Simulation summary

compound & space group & case & theory & result \\
\hline
MoSi2-type Ti2Pd & I4/mmm & +1.5% biaxial strain in the (110) plane, other dimensions held & r2SCAN & average nearest-neighbor distance 2.745 Å; distance from palladium to the closest atom in its first coordination shell 2.745 Å; longest Pd–neighbour distance in the first coordination sphere 2.772 Å \\
aluminum tin oxide AlSnO$_{3}$ & P$\bar{3}$1m & in the AlGeO$_{3}$ lattice & r2SCAN & average nearest-neighbor distance 1.849 Å; average nearest-neighbor distance at the 3-coordinate Sn site 1.919 Å \\
LaHBrI & R3m & in the LaFBrI lattice & HSE06+D3 & average nearest-neighbor distance 2.809 Å; average nearest-neighbor distance at the 3-coordinate H site 2.453 Å \\
LaCoCd5 & P4/mmm & on the lattice of LaCoIn5 & PBEsol & average nearest-neighbor distance 2.851 Å; average Cd-site bond length (first coordination sphere) 3.008 Å \\
intermetallic Cu$_{3}$Sn$_{4}$ & C2/m & sheared by +1.12% between the [100] and [010] axes & r2SCAN & average nearest-neighbor distance 2.666 Å; distance from copper to the closest atom in its first coordination shell 2.647 Å; longest Cu–neighbour distance in the first coordination sphere 2.837 Å \\
SrBr$_{2}$ (strontium bromide) & Fm$\bar{3}$m & in the BaBr$_{2}$ lattice & r2SCAN & average nearest-neighbor distance 3.343 Å; average nearest-neighbor distance at the 8-coordinate Sr site 3.343 Å \\
PtTe$_{2}$ (platinum ditelluride) & P$\bar{3}$m1 & uniaxial ε_[11$\bar{2}$0] = +1%, ε$_{⊥}$ = 0 & r2SCAN & average nearest-neighbor distance 2.707 Å; distance from platinum to the closest atom in its first coordination shell 2.707 Å; longest Pt–neighbour distance in the first coordination sphere 2.715 Å \\
yttrium indium aluminum nitride Y$_{2}$In$_{2}$AlN$_{5}$ & R$\bar{3}$m & sheared by +1.5% between the [0001] and [11$\bar{2}$0] axes & r2SCAN & average nearest-neighbor distance 2.287 Å; distance from aluminum to the closest atom in its first coordination shell 2.192 Å; longest Al–neighbour distance in the first coordination sphere 2.230 Å \\
GeSbTe$_{3}$ & R3m & uniaxial ε_[1$\bar{1}$00] = -2.4%, ε$_{⊥}$ = 0 & r²SCAN+rVV10 & average nearest-neighbor distance 2.900 Å; distance from tellurium to the closest atom in its first coordination shell 2.768 Å; longest Te–neighbour distance in the first coordination sphere 3.109 Å \\
intermetallic V$_{3}$Ni$_{2}$ & I4/mmm & uniaxial ε_[001] = +2%, ε$_{⊥}$ = 0 & r2SCAN & average nearest-neighbor distance 2.501 Å; distance from nickel to the closest atom in its first coordination shell 2.501 Å; longest Ni–neighbour distance in the first coordination sphere 2.611 Å \\
Ti2N & Pnnm & on the lattice of Zr2N & PBEsol & average nearest-neighbor distance 2.185 Å; average nearest-neighbor distance at the 3-coordinate Ti site 2.239 Å \\
Ga$_{3}$PAs$_{2}$ & I4/mmm & in the In$_{3}$PAs$_{2}$ lattice & r2SCAN & average nearest-neighbor distance 2.532 Å; average nearest-neighbor distance at the 6-coordinate Ga site 2.815 Å \\
CoAsS (cobalt sulfarsenide) & Pmn2$_{1}$ & sheared by +3.6% between the [010] and [001] axes & r2SCAN & average nearest-neighbor distance 2.264 Å; distance from sulfur to the closest atom in its first coordination shell 2.220 Å; longest S–neighbour distance in the first coordination sphere 2.347 Å \\
triclinic GaPS₂Se₂ & P1 & lattice fixed to that of AlPS₂Se₂ & r2SCAN & average nearest-neighbor distance 2.146 Å; average nearest-neighbor distance at the 4-coordinate Ga site 2.364 Å \\
Pb3SnSe3Te & R3m & -3% biaxial strain in the (0001) plane, other dimensions held & r2SCAN & average nearest-neighbor distance 3.024 Å; distance from lead to the closest atom in its first coordination shell 3.025 Å; longest Pb–neighbour distance in the first coordination sphere 3.178 Å \\
Fr$_{6}$H$_{2}$BrCl$_{3}$ & Cm & under biaxial strain of +3% in the (100) plane, other dimensions fixed & r2SCAN & average nearest-neighbor distance 3.523 Å; distance from chlorine to the closest atom in its first coordination shell 3.600 Å; longest Cl–neighbour distance in the first coordination sphere 3.647 Å \\